{"compound": "rhombohedral BaAgCl6", "space_group": "No. 166", "method": "HSE06 hybrid DFT", "remark": "doubtful: it includes the strain energy of another functional's geometry", "ΔHf [eV per atom]": -0.94}